Simulation summary

## ordered Ge₀.₂₅Si₀.₇₅ (space group P4̄m2), cobalt interstitial (Coᵢ), atomically ordered alloy
r2SCAN results
remark: a lower state may be missing
unpaired-electron count n_unp at a net charge of +1: 2
unpaired-electron count n_unp at a net charge of 0: 1
Co local moment for q = +1 (PAW sphere): 1.69 μB
Co local moment for q = 0 (PAW sphere): 1.12 μB

## amorphous SiO2, one Kr atom, at one cell's bottleneck, in a ring of 7 Si and 7 O atoms, centred 2.19 Å from the nearest atom of the undisturbed glass, closest contact Kr to O 2.63 Å
rev-vdW-DF2 on r2SCAN+rVV10 geometries results
remark: not checked against measurements; a learned potential made the glass
bottleneck energy of the easiest permeation path through the glass, relative to the permeant in vacuum: 1.76 eV
overall diffusion barrier along the optimal minimum-energy path (MEP) through the glass, referenced to the lowest-energy site: 1.87 eV

## the second transition state in the aqueous cleavage of the Si-N bond of Si(NHSiH3)F2-NHSiH3 (a cluster model of silicon nitride) by F⁻, 3 further explicit waters, etchant at 1 mol/L, associative path; at this point: 2 H transfers
ωB97M-V/SMD//B3LYP-D4 results
WBI(Si–N_leaving): 0.58
IAO net charge q(Si) of the central atom: 1.88 e
q_IAO(leaving N): -1.05 e

## bare Ru(0001), MoO2Cl2 adsorbed on a full inhibitor layer of butylphosphonic acid (bound by BuPO3H2 → PC4H10O3* + ½ H2; 5.7 per nm²), less one molecule per cell,, 1.57 nm² cell
rev-vdW-DF2//r2SCAN+rVV10 results
remark: not checked against measurements; the reference layer relaxed to a lower form
molecular adsorption energy, E(surface + molecule) − E(surface) − E(molecule): -1.94 eV